MACE-MPA-0 (machine-learned potential) run on NdNi2Al5 in Immm finished: bulk elastic modulus = 98 GPa